gas-phase reaction Ta(N(CH3)2)5 + H2O2 → Ta(N(CH3)2)4(OOH) + HN(CH3)2 by ωB97X-D3(BJ) → interatomic distance R(Ta-O) of the newly created bond in the first product 2.02 angstrom, Ta-O Mayer BO (bond formed, product 1) 1.14, charge on Ta in the first product from Hirshfeld population analysis 0.71 e, H-N distance (new bond, second product) 1.01 angstrom, Mayer bond index for the H-N bond formed in the second product 0.98